Relaxed structures from a DFT study of interstitial H in amorphous In-Sn-Zn oxide (In:Sn:Zn = 1:1:1)

They can include metastable forms and reference structures, such as a clean host or a free molecule. Learned potentials proposed many of the starting structures, and made any amorphous part.

A periodic cell (HIn20O90Sn20Zn20, charge +1), relaxed in HSE06:
151
Lattice="12.3963 0 0 0 12.3963 0 0 0 12.3963" pbc="T T T"
O 12.127 4.556 0.019
O 7.307 1.274 0.102
Sn 8.853 8.146 0.174
O 1.694 2.32 0.35
Sn 5.546 8.762 0.267
O 7.589 9.618 0.611
O 4.37 1.758 0.744
O 6.5 4.322 0.668
O 9.207 6.276 0.747
O 0.386 7.362 0.674
O 5.136 10.607 0.701
In 7.892 11.691 1.027
Zn 6.114 2.523 1.216
O 12.105 10.241 1.195
Sn 1.284 4.116 1.329
O 3.037 11.874 1.421
O 9.552 2.301 1.49
In 2.5 7.643 1.461
In 7.365 5.727 1.764
O 4.599 7.877 1.823
Zn 1.38 10.96 1.789
O 9.958 11.931 1.76
O 9.923 8.421 2.046
In 11.299 1.444 2.195
Zn 11.508 7.173 2.154
In 2.868 1.373 2.295
O 1.898 5.825 2.294
O 12.303 3.284 2.531
O 0.852 0.369 2.63
O 2.699 3.381 2.636
O 2.15 9.324 2.638
O 6.598 11.999 2.613
In 4.626 11.12 2.665
In 10.605 10.284 2.775
Zn 8.457 2.85 2.93
O 7.03 7.468 2.858
O 6.419 2.646 3.161
O 8.388 4.719 3.269
O 5.036 5.416 3.488
Zn 8.597 8.275 3.621
Sn 5.206 7.472 3.69
O 4.309 0.573 3.792
Sn 3.027 5.019 3.808
O 11.512 6.445 3.86
O 8.905 10.147 4.02
Sn 6.535 0.866 4.147
O 4.761 9.606 4.095
O 3.226 7.211 4.205
O 8.514 1.46 4.34
O 11.867 10.68 4.308
O 11.286 1.164 4.367
Zn 0.355 3.218 4.393
In 9.851 5.445 4.47
Sn 2.569 9.11 4.622
Sn 0.597 12.37 4.596
In 5.882 3.982 4.888
O 1.357 4.835 4.957
O 2.198 11.06 4.968
O 1.504 1.713 5.162
O 3.796 3.726 5.215
O 8.877 7.143 5.165
O 10.645 3.713 5.322
Zn 0.47 6.556 5.406
O 0.778 8.507 5.366
Zn 3.608 1.624 5.5
O 5.613 7.384 5.648
O 6.886 11.787 5.595
O 5.729 1.916 5.684
Sn 9.904 1.709 5.81
Sn 8.71 10.617 5.907
O 7.195 5.036 6.116
In 5.508 10.151 6.111
Sn 12.056 9.947 6.213
O 7.366 9.243 6.417
Sn 7.429 7.121 6.531
O 3.612 9.283 6.491
O 0.164 11.896 6.524
Zn 2.613 4.622 6.71
O 10.228 9.59 6.716
O 9.427 12.267 6.777
Zn 11.803 4.089 6.911
O 2.192 6.613 6.915
O 8.351 2.27 7.04
Zn 2.568 10.921 7.069
O 2.914 0.522 7.165
O 11.942 6.08 7.199
In 0.949 1.386 7.328
O 11.313 2.007 7.272
In 4.176 7.184 7.332
In 6.614 1.001 7.355
O 1.232 3.505 7.576
O 4.407 5.051 7.554
In 8.284 4.202 7.704
O 0.889 9.72 7.83
O 5.387 11.427 7.836
O 8.697 6.407 7.958
O 6.202 7.492 8.165
O 5.08 2.051 8.41
O 10.28 4.278 8.355
In 1.17 7.618 8.46
Sn 10.553 6.245 8.631
O 11.24 8.098 8.825
In 9.437 12.273 8.926
In 3.844 0.398 9.044
O 8.435 10.352 9.005
Sn 5.074 3.978 9.06
O 7.389 0.417 9.225
O 0.628 0.521 9.223
Zn 11.016 2.705 9.179
O 3.259 7.715 9.177
O 7.038 4.268 9.289
O 2.772 10.924 9.322
Zn 1.363 4.189 9.366
In 6.45 10.835 9.543
Sn 0.723 10.908 9.576
O 11.042 10.925 9.623
Sn 9.909 9.235 9.685
O 3.23 4.044 9.941
O 1.244 6.069 9.975
O 9.99 1.438 10.053
Sn 6.59 7.304 10.096
Zn 3.128 9.256 10.332
O 0.15 3.052 10.386
O 5.281 5.829 10.363
O 8.504 7.894 10.442
O 1.013 9.1 10.483
O 10.735 6.093 10.592
O 5.729 9.106 10.568
O 5.157 12.138 10.628
O 2.826 1.302 10.713
Zn 6.412 1.275 10.716
In 3.265 6.207 10.767
O 5.4 2.958 10.916
Sn 0.778 1.294 11.164
Zn 7.076 4.125 11.269
O 8.941 3.552 11.391
Zn 0.044 6.306 11.445
O 0.661 11.686 11.509
H 12.258 3.909 11.64
Sn 3.517 2.947 11.715
O 10.383 9.214 11.678
O 9.086 12.005 11.666
Sn 9.33 1.696 11.965
Zn 10.013 4.96 11.977
O 3.484 8.063 11.951
Zn 0.023 8.998 12.113
O 6.788 7.226 12.25
In 11.009 11.466 12.216
Zn 4.175 12.205 12.263
O 11.438 1.214 12.378
O 2.808 4.741 12.389

A periodic cell (HIn20O90Sn20Zn20, charge +1), relaxed in r2SCAN:
151
Lattice="12.3963 0 0 0 12.3963 0 0 0 12.3963" pbc="T T T"
O 2.76 4.788 0.012
O 7.338 1.292 0.085
Sn 8.937 8.068 0.07
Sn 5.572 8.764 0.231
O 1.646 2.353 0.371
O 9.088 6.155 0.526
O 7.659 9.58 0.499
O 0.563 7.441 0.586
O 6.65 4.258 0.664
O 11.87 5.044 0.675
O 5.222 10.634 0.668
O 4.372 1.787 0.753
In 7.844 11.641 0.949
Zn 10.019 4.434 1.052
O 12.124 10.233 1.124
Zn 6.112 2.516 1.238
O 3.046 11.879 1.337
Sn 1.186 4.155 1.351
In 2.537 7.663 1.429
O 9.59 2.444 1.504
In 7.374 5.758 1.745
Zn 1.397 10.951 1.689
O 9.92 11.868 1.662
O 4.638 7.84 1.806
O 9.995 8.285 1.923
Zn 11.712 6.867 2.004
In 2.807 1.384 2.249
In 11.277 1.353 2.199
O 1.886 5.869 2.329
O 6.554 12.031 2.539
O 0.855 0.308 2.585
O 12.287 3.17 2.579
O 2.666 3.401 2.608
O 2.255 9.387 2.607
In 4.582 11.095 2.632
In 10.644 10.18 2.687
O 8.931 4.768 2.905
O 7.051 7.435 2.878
Zn 8.454 2.912 3.054
O 6.438 2.723 3.191
O 5.029 5.378 3.517
Zn 8.733 8.137 3.522
Sn 5.204 7.449 3.69
O 4.27 0.575 3.753
Sn 3 5.007 3.806
O 11.596 6.516 3.817
O 8.94 10.037 3.932
Sn 6.478 0.862 4.105
O 4.773 9.586 4.089
O 11.185 0.92 4.281
O 8.477 1.402 4.262
O 3.226 7.199 4.265
O 11.906 10.552 4.258
Zn 0.296 3.237 4.449
In 10.055 5.449 4.616
Sn 2.579 9.115 4.609
Sn 0.573 12.301 4.557
In 5.764 3.951 5.021
O 1.353 4.826 4.98
O 2.238 11.075 4.966
O 1.425 1.684 5.141
O 8.875 7.081 5.123
O 10.656 3.528 5.199
O 3.703 3.653 5.229
Zn 0.486 6.541 5.434
O 0.828 8.475 5.42
Zn 3.534 1.573 5.471
O 6.87 11.733 5.504
O 5.586 7.308 5.644
Sn 9.878 1.596 5.731
O 5.665 1.858 5.686
Sn 8.697 10.543 5.814
O 7.24 4.968 6.067
In 5.505 10.145 6.113
Sn 12.052 9.898 6.218
O 7.354 9.19 6.377
Sn 7.415 7.076 6.489
O 3.616 9.262 6.51
O 0.116 11.859 6.488
Zn 2.537 4.571 6.737
O 11.441 5.824 6.672
O 10.206 9.54 6.733
O 9.362 12.197 6.706
O 8.319 2.226 6.965
Zn 11.628 3.819 7.028
Zn 2.577 10.937 7.044
O 2.022 6.553 7.081
O 2.893 0.53 7.154
O 11.214 1.857 7.213
In 6.617 0.962 7.337
In 0.869 1.37 7.304
In 4.109 7.147 7.3
O 4.417 5.007 7.485
O 1.148 3.493 7.612
In 8.302 4.132 7.701
O 0.957 9.799 7.824
O 5.438 11.469 7.827
O 8.652 6.369 7.944
O 6.174 7.461 8.117
Sn 10.564 6.215 8.428
O 5.141 2.08 8.452
O 10.258 4.17 8.498
In 1.236 7.765 8.656
O 11.339 8.051 8.659
In 9.509 12.288 8.838
O 8.474 10.372 8.94
In 3.838 0.469 9.042
Sn 5.091 4.029 9.1
O 7.469 0.477 9.236
O 0.67 0.569 9.215
H 10.384 2.183 9.202
O 3.332 7.746 9.188
O 7.108 4.239 9.347
O 2.863 10.962 9.345
Zn 1.316 4.223 9.387
Sn 9.969 9.214 9.535
O 11.092 10.931 9.546
In 6.52 10.895 9.555
Sn 0.802 10.971 9.58
O 10.145 1.541 9.896
O 3.209 4.074 9.928
Sn 6.606 7.313 10.037
O 1.232 6.102 10.062
O 5.267 5.835 10.312
O 8.545 7.9 10.34
Zn 3.392 9.335 10.285
O 10.813 5.985 10.396
O 1.073 9.143 10.435
O 0.119 3.221 10.525
Zn 10.753 4.035 10.475
O 5.719 9.151 10.496
O 5.201 12.207 10.621
O 2.809 1.353 10.72
Zn 6.412 1.377 10.66
In 3.252 6.232 10.795
O 5.41 3.033 10.963
Sn 0.716 1.404 11.129
Zn 7.257 4.187 11.281
O 9.195 3.612 11.533
Zn 12.347 6.175 11.526
O 0.662 11.761 11.5
O 9.119 12.066 11.502
O 10.454 9.185 11.551
Sn 3.496 2.995 11.732
O 3.571 8.134 11.92
Sn 9.342 1.675 11.967
Zn 0.065 8.987 12.036
In 11.01 11.423 12.129
O 6.767 7.215 12.161
Zn 4.2 12.244 12.232
O 11.372 1.22 12.359

A periodic cell (HIn20O90Sn20Zn20, charge +1), relaxed in HSE06:
151
Lattice="12.3963 0 0 0 12.3963 0 0 0 12.3963" pbc="T T T"
O 2.761 4.77 0.003
O 7.355 1.293 0.076
Sn 8.924 8.093 0.084
Sn 5.552 8.76 0.234
O 1.648 2.352 0.36
O 9.093 6.187 0.526
O 7.658 9.595 0.516
O 0.572 7.443 0.584
O 4.367 1.79 0.742
O 6.675 4.264 0.67
O 11.893 5.036 0.679
O 5.204 10.613 0.687
Zn 10.028 4.433 1.031
In 7.882 11.645 0.97
O 12.132 10.25 1.127
Zn 6.112 2.523 1.23
Sn 1.202 4.144 1.348
In 2.539 7.652 1.44
O 3.061 11.876 1.368
O 9.608 2.428 1.502
In 7.4 5.763 1.737
Zn 1.409 10.942 1.746
O 9.94 11.869 1.682
O 4.634 7.84 1.811
O 9.988 8.302 1.929
Zn 11.715 6.866 1.999
In 2.821 1.38 2.247
In 11.295 1.359 2.204
O 1.913 5.848 2.318
O 6.57 12.054 2.529
O 0.868 0.319 2.602
O 12.306 3.165 2.572
O 2.667 3.387 2.614
O 2.234 9.355 2.619
In 4.614 11.109 2.645
In 10.652 10.178 2.691
O 8.946 4.765 2.887
O 7.036 7.409 2.886
Zn 8.466 2.906 3.042
O 6.45 2.715 3.193
O 5.01 5.376 3.531
Zn 8.71 8.146 3.529
O 4.29 0.581 3.75
Sn 5.192 7.44 3.691
Sn 3.002 4.994 3.806
O 11.596 6.506 3.814
O 8.947 10.041 3.93
Sn 6.496 0.862 4.111
O 4.772 9.591 4.08
O 11.908 10.574 4.25
O 11.193 0.941 4.287
O 8.483 1.411 4.274
O 3.226 7.207 4.26
Zn 0.305 3.237 4.444
In 10.059 5.449 4.597
Sn 2.586 9.117 4.61
Sn 0.572 12.313 4.564
In 5.764 3.938 5.001
O 1.367 4.833 4.976
O 2.226 11.069 4.961
O 8.847 7.045 5.111
O 1.421 1.682 5.155
O 10.646 3.542 5.204
O 3.713 3.658 5.234
Zn 0.484 6.551 5.437
O 0.832 8.493 5.406
Zn 3.538 1.573 5.476
O 6.874 11.719 5.479
O 5.582 7.319 5.643
Sn 9.878 1.601 5.736
O 5.682 1.853 5.682
Sn 8.7 10.545 5.803
O 7.195 4.963 6.085
In 5.518 10.139 6.1
Sn 12.063 9.909 6.2
O 7.364 9.188 6.36
Sn 7.403 7.069 6.486
O 3.629 9.273 6.495
O 0.13 11.857 6.485
Zn 2.529 4.587 6.742
O 11.45 5.839 6.694
O 10.221 9.553 6.678
O 9.351 12.194 6.704
O 8.314 2.224 6.962
Zn 11.618 3.828 7.034
Zn 2.571 10.939 7.04
O 2.027 6.581 7.085
O 2.888 0.537 7.163
O 11.216 1.859 7.2
In 6.607 0.975 7.347
In 0.865 1.378 7.307
In 4.111 7.155 7.311
O 4.394 5.022 7.522
O 1.142 3.496 7.615
In 8.28 4.129 7.691
O 0.935 9.79 7.822
O 5.451 11.467 7.806
O 8.638 6.36 7.929
O 6.179 7.474 8.12
Sn 10.542 6.222 8.421
O 5.13 2.078 8.46
O 10.228 4.18 8.475
In 1.233 7.765 8.66
O 11.296 8.054 8.673
In 9.492 12.264 8.829
In 3.821 0.472 9.046
O 8.47 10.36 8.971
Sn 5.089 4.026 9.105
O 7.459 0.458 9.23
O 0.66 0.566 9.207
H 10.378 2.141 9.193
O 3.329 7.749 9.191
O 7.096 4.197 9.338
O 2.837 10.971 9.338
Zn 1.324 4.218 9.398
In 6.502 10.898 9.536
O 11.079 10.921 9.535
Sn 9.961 9.214 9.573
Sn 0.779 10.974 9.562
O 10.113 1.515 9.887
O 3.221 4.082 9.937
Sn 6.596 7.346 10.041
O 1.257 6.109 10.065
O 5.288 5.848 10.305
Zn 3.339 9.332 10.293
Zn 10.743 4.016 10.434
O 10.844 5.96 10.365
O 8.538 7.898 10.356
O 1.064 9.155 10.427
O 0.113 3.201 10.51
O 5.727 9.166 10.504
O 5.182 12.202 10.611
O 2.791 1.375 10.699
Zn 6.403 1.365 10.663
In 3.27 6.228 10.789
O 5.4 3.032 10.967
Sn 0.717 1.402 11.12
Zn 7.26 4.176 11.277
O 9.21 3.596 11.537
Zn 12.36 6.16 11.523
O 0.644 11.768 11.474
O 9.139 12.067 11.543
O 10.445 9.189 11.569
Sn 3.49 2.989 11.724
O 3.571 8.12 11.926
Sn 9.354 1.669 11.977
Zn 0.069 8.995 12.046
O 6.758 7.242 12.162
In 11.026 11.438 12.152
Zn 4.222 12.232 12.253
O 11.381 1.223 12.359

A periodic cell (HIn20O90Sn20Zn20, charge +1), relaxed in r2SCAN:
151
Lattice="12.3963 0 0 0 12.3963 0 0 0 12.3963" pbc="T T T"
O 7.352 1.414 0.058
Sn 5.598 8.727 0.243
O 1.685 2.317 0.381
O 9.389 6.316 0.537
O 7.623 9.625 0.515
O 11.941 4.909 0.611
O 0.455 7.399 0.562
O 4.385 1.788 0.723
O 6.628 4.387 0.663
O 5.146 10.572 0.672
In 7.854 11.699 0.981
O 12.102 10.24 1.127
Zn 6.103 2.602 1.173
Sn 1.261 4.144 1.298
O 3.051 11.878 1.325
In 2.485 7.666 1.377
O 9.628 2.462 1.507
Zn 1.395 10.951 1.643
In 7.652 5.776 1.658
O 9.934 11.904 1.726
Zn 11.364 6.961 1.821
O 4.634 7.783 1.795
Zn 10.621 4.248 1.871
O 9.906 8.441 1.925
In 11.276 1.246 2.19
In 2.844 1.369 2.229
O 1.957 5.847 2.268
O 12.205 3.181 2.545
O 6.53 12.004 2.547
O 0.872 0.294 2.607
O 2.241 9.367 2.587
In 4.57 11.064 2.637
O 2.582 3.358 2.677
In 10.646 10.238 2.737
O 7.075 7.349 2.871
Zn 8.353 2.892 2.979
O 9.02 4.723 2.95
O 6.418 2.677 3.073
Zn 8.641 8.251 3.527
O 11.422 6.334 3.6
O 4.98 5.3 3.659
Sn 5.21 7.367 3.663
O 4.248 0.566 3.773
Sn 2.962 5.002 3.815
O 8.966 10.095 4.035
Sn 6.427 0.92 4.075
O 4.766 9.549 4.083
O 8.459 1.395 4.208
O 11.202 0.892 4.281
O 3.221 7.172 4.277
O 11.923 10.518 4.304
Zn 0.278 3.199 4.419
Sn 2.586 9.081 4.592
Sn 0.592 12.272 4.575
In 9.929 5.473 4.762
O 1.232 4.88 4.892
O 2.249 11.039 4.952
Zn 0.284 6.567 5.145
O 1.373 1.684 5.174
O 10.663 3.503 5.185
O 8.901 7.224 5.152
O 3.521 3.664 5.334
In 5.591 4.121 5.4
O 0.817 8.409 5.408
Zn 3.508 1.578 5.5
O 6.814 11.81 5.532
O 5.608 7.255 5.617
Sn 9.848 1.585 5.665
O 5.633 1.962 5.666
O 7.419 5.018 5.947
Sn 8.69 10.545 5.927
In 5.464 10.198 6.103
Sn 12.066 9.854 6.249
O 7.299 9.221 6.36
Sn 7.426 7.125 6.495
O 3.607 9.244 6.501
O 0.167 11.809 6.511
O 11.356 5.91 6.553
Zn 2.317 4.608 6.651
O 9.4 12.21 6.663
O 8.297 2.2 6.907
O 10.226 9.529 6.859
Zn 11.595 3.786 6.954
Zn 2.551 10.924 7.033
O 2.868 0.514 7.152
O 2.127 6.475 7.171
In 6.603 0.944 7.288
In 0.827 1.351 7.326
O 11.119 1.738 7.26
O 4.763 4.984 7.33
In 4.146 7.138 7.281
O 1.041 3.494 7.608
In 8.268 4.108 7.645
O 0.972 9.742 7.835
O 5.43 11.468 7.86
O 8.594 6.425 8.005
O 6.157 7.541 8.091
O 10.22 4.206 8.259
O 5.104 2.041 8.396
Sn 10.537 6.233 8.386
In 9.689 0.306 8.734
In 1.273 7.735 8.706
O 11.365 8.023 8.748
O 8.498 10.495 8.788
In 3.87 0.414 9.027
Sn 5.113 3.971 9.022
O 7.534 0.543 9.177
O 0.667 0.555 9.226
O 3.394 7.725 9.193
O 7.111 4.074 9.291
O 2.873 10.94 9.347
Zn 1.319 4.253 9.384
Sn 9.989 9.355 9.378
O 11.101 11.064 9.488
Sn 0.815 10.958 9.594
In 6.623 10.952 9.56
O 3.252 4.116 9.829
Sn 6.661 7.378 9.987
O 9.992 1.815 10.095
Zn 10.724 3.673 10.106
O 1.279 6.104 10.113
O 10.867 5.702 10.262
O 5.4 5.815 10.292
O 8.577 8.022 10.272
Zn 3.478 9.329 10.268
O 1.094 9.14 10.448
O 0.2 3.188 10.515
O 5.747 9.177 10.505
Zn 6.499 1.406 10.614
O 5.269 12.229 10.626
O 2.816 1.339 10.674
In 3.33 6.207 10.779
O 5.402 3.026 10.924
Sn 0.727 1.381 11.145
Zn 7.03 4.317 11.227
O 9.077 3.834 11.466
Zn 12.262 6.074 11.484
O 10.464 9.28 11.464
O 0.673 11.742 11.513
O 9.063 12.072 11.621
Sn 3.507 2.95 11.671
O 3.598 8.089 11.908
Sn 9.343 1.758 11.985
H 9.364 4.604 12.003
Zn 0.038 8.975 12.02
O 6.885 7.234 12.129
In 10.982 11.43 12.114
Zn 4.261 12.222 12.238
O 11.4 1.199 12.388
O 2.836 4.732 12.366
Sn 8.945 8.191 12.387

A periodic cell (HIn20O90Sn20Zn20, charge +1), relaxed in HSE06:
151
Lattice="12.3963 0 0 0 12.3963 0 0 0 12.3963" pbc="T T T"
O 7.364 1.387 0.035
Sn 8.923 8.148 0.016
Sn 5.577 8.734 0.24
O 1.678 2.32 0.362
O 9.267 6.263 0.481
O 0.514 7.416 0.558
O 7.638 9.591 0.556
O 4.373 1.786 0.7
O 6.624 4.375 0.663
O 11.972 4.96 0.651
O 5.176 10.579 0.676
In 7.888 11.663 0.996
O 12.113 10.245 1.123
Zn 6.114 2.578 1.158
Sn 1.274 4.134 1.295
In 2.517 7.655 1.393
O 3.074 11.866 1.352
O 9.636 2.443 1.49
In 7.639 5.729 1.696
Zn 1.408 10.94 1.695
O 9.953 11.884 1.738
Zn 10.617 4.224 1.814
O 4.641 7.809 1.808
Zn 11.544 7.008 1.913
O 9.947 8.373 1.931
In 11.283 1.241 2.189
In 2.852 1.363 2.216
O 1.992 5.829 2.26
O 12.213 3.179 2.525
O 6.572 12.016 2.546
O 0.877 0.303 2.604
O 2.219 9.339 2.591
In 4.623 11.094 2.639
O 2.587 3.345 2.662
In 10.649 10.201 2.722
O 7.06 7.311 2.88
O 6.472 2.653 3.046
Zn 8.402 2.893 3.006
O 9.071 4.732 2.956
Zn 8.647 8.209 3.524
O 4.282 0.58 3.749
O 4.964 5.309 3.695
O 11.526 6.428 3.688
Sn 5.203 7.367 3.67
Sn 2.963 4.981 3.811
O 8.959 10.069 4.004
Sn 6.465 0.929 4.073
O 4.77 9.578 4.07
O 8.486 1.4 4.24
O 11.207 0.921 4.279
O 3.225 7.197 4.269
O 11.904 10.553 4.286
Zn 0.279 3.201 4.412
Sn 2.604 9.108 4.58
Sn 0.584 12.291 4.567
In 10.038 5.508 4.746
O 1.272 4.867 4.908
O 2.242 11.057 4.927
O 8.867 7.154 5.139
O 1.382 1.678 5.159
O 10.672 3.534 5.176
O 3.53 3.631 5.302
Zn 0.401 6.583 5.283
In 5.551 4.114 5.434
O 0.84 8.473 5.395
Zn 3.508 1.559 5.472
O 6.837 11.805 5.508
O 5.608 7.326 5.621
Sn 9.866 1.598 5.697
O 5.657 1.959 5.65
Sn 8.711 10.567 5.88
O 7.294 5.035 6.043
In 5.496 10.187 6.082
Sn 12.07 9.882 6.225
O 7.34 9.242 6.388
Sn 7.418 7.13 6.504
O 3.624 9.276 6.481
O 0.185 11.817 6.495
O 11.387 5.921 6.599
Zn 2.387 4.611 6.688
O 9.385 12.218 6.704
O 10.234 9.554 6.779
O 8.292 2.216 6.901
Zn 11.61 3.802 6.962
Zn 2.54 10.934 7.018
O 2.868 0.524 7.147
O 2.083 6.532 7.127
O 11.18 1.792 7.199
In 6.599 0.962 7.279
In 0.842 1.365 7.317
O 4.6 4.985 7.346
In 4.119 7.176 7.269
O 1.074 3.506 7.613
In 8.252 4.111 7.649
O 0.942 9.749 7.835
O 5.433 11.475 7.82
O 8.602 6.437 7.988
O 6.145 7.525 8.094
O 10.196 4.212 8.246
O 5.092 2.062 8.382
Sn 10.521 6.231 8.396
In 1.255 7.749 8.702
In 9.594 0.171 8.82
O 11.313 8.03 8.758
O 8.517 10.507 8.902
In 3.851 0.433 9.015
Sn 5.083 3.987 9.023
O 0.654 0.549 9.21
O 7.479 0.526 9.171
O 3.369 7.728 9.181
O 7.068 4.116 9.271
O 2.854 10.954 9.329
Zn 1.304 4.243 9.401
Sn 9.973 9.324 9.475
In 6.573 10.948 9.524
O 11.095 11.023 9.535
Sn 0.804 10.964 9.578
O 3.24 4.117 9.845
Sn 6.618 7.397 9.996
O 9.956 1.752 10.079
Zn 10.692 3.629 10.069
O 1.28 6.115 10.102
O 10.879 5.679 10.247
O 5.362 5.83 10.271
O 8.544 8.005 10.295
Zn 3.45 9.331 10.254
O 1.088 9.152 10.434
O 0.168 3.17 10.509
O 5.728 9.202 10.488
O 2.792 1.368 10.645
Zn 6.464 1.393 10.622
O 5.227 12.225 10.601
In 3.315 6.212 10.773
O 5.385 3.029 10.913
Sn 0.721 1.377 11.127
Zn 7.014 4.313 11.222
O 9.069 3.789 11.441
Zn 12.264 6.059 11.479
O 10.448 9.237 11.512
O 0.669 11.752 11.49
O 9.087 12.047 11.647
Sn 3.496 2.951 11.661
O 3.603 8.085 11.912
Sn 9.342 1.729 11.978
H 9.323 4.575 11.968
Zn 0.052 8.981 12.021
O 6.813 7.255 12.099
In 11.006 11.431 12.128
Zn 4.266 12.214 12.243
O 11.398 1.191 12.381
O 2.82 4.722 12.354

A periodic cell (HIn20O90Sn20Zn20, charge -1), relaxed in r2SCAN:
151
Lattice="12.3963 0 0 0 12.3963 0 0 0 12.3963" pbc="T T T"
O 11.401 1.198 0
O 7.325 1.263 0.042
Sn 8.868 8.064 0.169
Sn 5.551 8.816 0.165
O 1.687 2.313 0.342
O 7.581 9.591 0.477
O 6.595 4.249 0.63
O 0.604 7.407 0.565
O 5.167 10.678 0.605
O 4.348 1.742 0.692
O 11.99 5.017 0.679
O 8.922 6.154 0.686
Zn 10.059 4.516 0.784
In 7.873 11.628 0.968
Zn 6.092 2.47 1.108
O 12.132 10.203 1.136
Sn 1.274 4.091 1.316
O 3.018 11.881 1.312
In 2.556 7.702 1.393
O 9.56 2.385 1.504
Zn 1.383 10.956 1.687
O 9.951 11.874 1.723
In 7.148 5.729 1.842
O 4.625 7.956 1.78
O 9.857 8.372 1.968
Zn 12.109 6.576 2.133
In 11.28 1.362 2.2
In 2.834 1.376 2.256
O 1.86 5.877 2.314
H 10.141 4.71 2.478
O 0.874 0.307 2.596
O 0.015 3.109 2.567
O 2.78 3.419 2.565
O 2.258 9.404 2.613
In 4.562 11.079 2.584
O 6.593 11.894 2.58
In 10.651 10.164 2.71
O 7.032 7.551 2.834
Zn 8.353 2.877 2.89
O 6.341 2.522 3.03
O 5.068 5.48 3.328
O 7.883 4.635 3.574
Zn 8.689 8.202 3.582
O 4.276 0.529 3.74
Sn 5.212 7.543 3.663
Sn 3.059 5.039 3.779
O 11.577 6.531 3.908
O 8.985 10.08 4.031
Sn 6.5 0.802 4.085
O 4.775 9.628 4.09
In 9.861 5.37 4.207
O 3.243 7.224 4.192
O 11.258 1.047 4.306
O 8.488 1.449 4.255
O 11.9 10.631 4.27
Zn 0.302 3.248 4.45
Sn 2.581 9.121 4.619
Sn 0.617 12.349 4.571
In 6.021 4.015 4.733
O 1.399 4.814 4.946
O 2.239 11.075 4.976
O 1.517 1.72 5.115
O 8.888 7.024 5.1
O 10.676 3.699 5.239
O 3.9 3.781 5.158
O 0.813 8.487 5.369
Zn 3.623 1.678 5.453
Zn 0.47 6.518 5.456
O 5.72 1.901 5.613
O 5.608 7.384 5.615
O 6.915 11.757 5.556
Sn 9.9 1.698 5.718
Sn 8.746 10.585 5.912
In 5.53 10.15 6.11
Sn 12.072 9.924 6.193
O 7.045 5.044 6.268
O 7.389 9.208 6.387
Sn 7.435 7.089 6.488
O 3.628 9.295 6.501
O 0.191 11.872 6.509
Zn 2.619 4.612 6.701
O 9.455 12.265 6.723
O 10.254 9.544 6.772
O 8.332 2.268 6.946
O 2.174 6.606 6.897
Zn 11.71 3.954 7.005
O 2.926 0.575 7.125
O 11.294 1.947 7.137
Zn 2.58 10.956 7.053
O 11.97 6.046 7.224
In 6.625 1.007 7.295
In 0.913 1.409 7.303
In 4.167 7.179 7.306
O 1.233 3.511 7.565
O 4.365 5.055 7.577
In 8.28 4.18 7.681
O 0.896 9.717 7.824
O 5.43 11.488 7.806
O 8.677 6.456 7.965
O 6.185 7.513 8.117
O 10.242 4.245 8.318
O 5.153 2.105 8.413
In 1.141 7.61 8.477
Sn 10.54 6.252 8.603
In 9.58 0.108 8.852
O 11.266 8.084 8.929
O 8.485 10.463 8.89
In 3.86 0.465 9.001
Sn 5.12 4.043 9.098
O 3.24 7.733 9.143
O 0.63 0.548 9.189
O 7.474 0.512 9.192
O 2.815 10.963 9.256
Zn 1.322 4.201 9.354
O 7.141 4.273 9.378
In 6.534 10.919 9.524
Sn 9.898 9.308 9.629
Sn 0.755 10.943 9.56
O 11.058 11.002 9.616
O 3.213 4.052 9.917
O 10.038 1.684 10.044
O 1.217 6.079 10.013
Sn 6.602 7.324 10.041
Zn 10.663 3.616 10.148
O 5.248 5.854 10.284
Zn 3.193 9.301 10.257
O 8.53 7.912 10.399
O 0.168 3.188 10.507
O 10.766 5.707 10.485
O 1.068 9.15 10.458
O 5.74 9.171 10.456
Zn 6.429 1.381 10.616
O 5.199 12.216 10.575
O 2.812 1.314 10.679
In 3.23 6.232 10.744
O 5.415 3.017 10.935
Sn 0.714 1.371 11.11
Zn 7.329 4.225 11.3
Zn 12.34 6.073 11.481
O 0.679 11.747 11.493
O 9.216 3.649 11.594
O 10.402 9.197 11.634
O 9.098 11.983 11.59
Sn 3.5 2.969 11.68
O 3.558 8.133 11.874
Sn 9.335 1.649 11.951
Zn 0.009 8.929 12.033
O 6.692 7.216 12.153
In 11.025 11.419 12.167
Zn 4.153 12.25 12.173
O 2.795 4.774 12.388
